DFT results

1. CCTO (Ti4Cu3CaO12): r²SCAN D_calc 5.06 g/cm³, energy relative to competing phases 11 meV atom⁻¹, cohesive energy 5.91 eV/atom
2. PbNi2Tm2 [Cmmm, No. 65]: r²SCAN D_calc 11.08 g/cm³, energy relative to competing phases -15 meV atom⁻¹, N(E_F) 0.56 per eV per atom
3. Hf2Zr2O [C2/m]: r²SCAN D_calc 9.84 g/cm³, energy relative to competing phases 28 meV atom⁻¹, cohesive energy 6.58 eV/atom, N(E_F) 0.43 per eV per atom
4. Cs2MgFe(CN)6 [Fm-3m]: r2SCAN+rVV10 D_calc 3.02 g/cm³, energy relative to competing phases -10 meV atom⁻¹, cohesive energy 5.64 eV/atom
5. Ba2PtO3 [Imm2]: r²SCAN D_calc 8.11 g/cm³, energy relative to competing phases -18 meV atom⁻¹, cohesive energy 5.23 eV/atom
6. Nb2ZrC2 [Immm, No. 71]: r²SCAN D_calc 7.06 g/cm³, energy relative to competing phases 12 meV atom⁻¹, cohesive energy 7.49 eV/atom, N(E_F) 0.28 per eV per atom
7. AlZnSbTe [P3m1, No. 156]: r2SCAN+rVV10 D_calc 4.94 g/cm³, energy relative to competing phases 12 meV atom⁻¹, cohesive energy 3.04 eV/atom
8. Er6Ni12Al18N [Cmmm], no spin: r²SCAN D_calc 6.57 g/cm³, N(E_F) 0.388 per eV per atom
9. In2Lu [Cmmm, No. 65]: r²SCAN D_calc 9.26 g/cm³, energy relative to competing phases -12 meV atom⁻¹, cohesive energy 3.51 eV/atom, N(E_F) 0.40 per eV per atom
10. Mg5Al2 [Ibam]: r²SCAN D_calc 1.96 g/cm³, energy relative to competing phases 33 meV atom⁻¹, cohesive energy 2.23 eV/atom, N(E_F) 0.37 per eV per atom
11. Mn2Fe3Al3 [Immm]: r²SCAN D_calc 5.66 g/cm³, energy relative to competing phases 63 meV atom⁻¹, cohesive energy 4.10 eV/atom, N(E_F) 0.48 per eV per atom
12. PdGe15Te8Se8 [P1, No. 1]: r²SCAN D_calc 5.82 g/cm³, energy relative to competing phases 97 meV atom⁻¹, cohesive energy 3.23 eV/atom, N(E_F) 0.14 per eV per atom